DFT results

Compound & Symmetry & System & Method & Remark & Result \\
\hline
Mg2Sn4Bi3As & Cm & - & TASK & - & electronic DOS in a window of about ±0.4 eV centered on the Fermi energy 0.305 states/eV per atom \\
CuTe & R3m & - & r2SCAN & - & electronic DOS in a window of about ±0.2 eV centered on the Fermi energy 0.650 states/eV per atom \\
Co$_{2}$Ir$_{2}$Ni & Cm & - & LDA & - & net magnetization 0.47 μB/atom \\
Al2S2Te & I41md & - & r2SCAN+D4 & - & mean electronic dielectric constant ε$_{∞}$ 5.167; static refractive index n(0) averaged over directions 2.273; linear birefringence (e-ray index minus o-ray index) -0.051 \\
ordered Mg$_{0.25}$Cd$_{0.5}$Hg$_{0.25}$Te & P$\bar{4}$2m & at p = 2 GPa & LDA & - & cell volume per atom 32.2 Å3/atom \\
Zr$_{2}$TiSe$_{3}$H$_{3}$I$_{3}$ & Cm & - & r2SCAN+D3(BJ) & - & ΔE$_{f}$ -1.12 eV/atom \\
TiMoHfC$_{3}$ & P3m1 & - & PBEsol & - & electronic DOS in a window of about ±0.4 eV centered on the Fermi energy 0.377 states/eV per atom \\
Hf$_{2}$CrN$_{3}$ & Immm & ε$_{biax}$ = -1.5% in the (001) plane & MACE-MPA-0 (machine-learned potential) & - & cell volume per atom 10.6 Å3/atom \\
TiMo$_{2}$Al$_{2}$ & P4/mbm & - & HSE06 & - & cell volume per atom 15.3 Å3/atom \\
CuRh$_2$MgB & P4/mmm, #123 & - & AM05 & - & cell volume per atom 12.8 Å3/atom \\
LaScOs & P4/nmm & - & PET-MAD-S 1.6 (machine-learned potential) & doubtful: it relaxed to a cell whose proportions differ from the given one's by over 8% & cell volume per atom 22.9 Å3/atom \\
CaMg$_{2}$H$_{6}$ & P4/mmm & ε$_{biax}$ = +1.6% in the (110) plane & LDA & - & calculated E$_{g}$ (direct) 1.950 eV \\
LiInF$_{4}$ & Cmmm & - & LDA & doubtful & m$_{h}$* (harmonic average over directions) 1.815 mₑ \\
SrPd$_{2}$In & P6$_{3}$/mmc & [11$\bar{2}$0] axis strained by +1%, remaining dimensions unchanged & r2SCAN & without LO-TO splitting & highest Γ-point phonon frequency 181 cm^-1 \\
ordered ScTa$_{0.5}$Nb$_{0.5}$Ge & P$\bar{4}$m2 & - & HSE06 & - & lowest zone-center optical phonon frequency (negative if imaginary) 119.0 cm^-1 \\
pyrochlore-type scandium pyrosilicate & - & - & r2SCAN & - & calculated energy band gap 4.32 eV \\
ordered AlP$_{0.875}$As$_{0.125}$ & F$\bar{4}$3m & - & PBEsol & - & elastic tensor component C$_{44}$ 58.45 GPa; ν$_{VRH}$ 0.275; Vickers hardness (empirical model) 6.781 GPa; aggregate compressional wave velocity V$_{P}$ 7.552 km s⁻¹; polycrystalline transverse sound velocity 4.205 km s⁻¹; Debye characteristic temperature from elastic data 507.4 K \\
Mg$_{6}$NiPtPd$_{4}$ & I4/mmm & - & MACE-MPA-0 (machine-learned potential) & doubtful: it relaxed to a cell whose proportions differ from the given one's by over 8% & cell volume per atom 15.7 Å3/atom \\
AlBP$_{2}$ & P$\bar{4}$m2 & - & WC & - & calculated energy band gap 0.60 eV \\
Na$_{2}$ZnGeTe$_{4}$ & I$\bar{4}$ & - & PET-OMat-S (machine-learned potential) & without LO-TO splitting & highest Γ-point phonon frequency 214 cm^-1 \\
CaPd$_{2}$As$_{4}$ & I4/mmm & - & rev-vdW-DF2 & - & ΔE$_{f}$ -0.28 eV/atom \\
Ba2ScBiO6 & R-3 & - & HSE06 & doubtful & calculated E$_{g}$ (direct) 3.693 eV; m$_{h}$* (harmonic average over directions) 1.138 mₑ \\
Ge$_{2}$C$_{3}$ & I$\bar{4}$m2 & - & DD-RSH-CAM & - & calculated energy band gap 2.04 eV \\
Ag$_{2}$ZnSnS$_{4}$ (AZTS) & I$\bar{4}$2m & ε$_{biax}$ = -0.5% in the (110) plane & r2SCAN & - & cell volume per atom 22.8 Å3/atom \\